DFT results

With HSE06, we obtain for vacant O site near the boundary between non-crystalline Y<sub>2</sub>O<sub>3</sub> and non-crystalline SiO<sub>2</sub> (0.2 Å into the amorphous SiO2 from interface 1, at a site bonded to 2 Si + 1 Y) (remark: one site in one model; a metastable level; this method missed its lab check) a vertical transition level relative to the a-Y<sub>2</sub>O<sub>3</sub> valence band maximum, q = +1 → 0 of 2.56 eV, an energy gained by relaxing the defect in charge state 0 from the geometry of charge state +1 of 1.96 eV and a mass-weighted displacement ΔQ between charge states +1 and 0 of 2.9 amu^½ Å.